Simulation summary

We ran r2SCAN+rVV10 on WB2(10-12)/MgTe(10-10) and found that its shortest interatomic distance across the interface is 2.49 angstrom and its interfacial dipole is -0.247 eV. We ran r2SCAN+rVV10 on Au(111)/ZnRh2O4(111) and found that its shortest interatomic distance across the interface is 2.46 angstrom and its interfacial dipole is 0.828 eV. When AlF3(11-20)/trigonal SiO2(01-11), coincidence cell 3 is calculated with r2SCAN+rVV10, the shortest interatomic distance across the interface is 1.63 angstrom. When BaNb7O9(001)/6H SiC(10-10) is calculated with r2SCAN+rVV10, the shortest interatomic distance across the interface is 1.68 angstrom and the interfacial dipole is -1.70 eV. When TaSe3(10-1)/CaZn2As2(0001) is calculated with r2SCAN+rVV10, the shortest interatomic distance across the interface is 2.64 angstrom and the interfacial dipole is 0.563 eV. When P63/mmc Ti3SiC2(0001) on Fm-3m PbS(111) is calculated with r2SCAN+rVV10, the shortest interatomic distance across the interface is 2.41 angstrom and the interfacial dipole is 1.38 eV. We ran r2SCAN+rVV10 on SiTe2(0001)/AlGaAs2(112) [zincblende (110)] and found that its shortest interatomic distance across the interface is 2.61 angstrom and its interfacial dipole is 0.260 eV. When PtGe2(010)/La2O2Se(0001) is calculated with r2SCAN+rVV10, the shortest interatomic distance across the interface is 1.86 angstrom and the interfacial dipole is 1.80 eV.